First-principles data

SnSi2Ge3 [I-4m2], (100) slab, H-terminated 4.1 Å slab | PBE0@PBE | ionization energy: 5.42 eV
Cd3CoSe2S2 [Amm2] | DFT-PBE | average distance between Se and its 4 nearest neighbours: 2.609 Å